Simulation summary

* TiPtSeS₂Te, atomically thin sheet: WC (remark: doubtful: it includes the strain energy of another functional's geometry) energy of mixing from TiPtSe3Te and TiPtS3Te as such sheets -16.22 meV/atom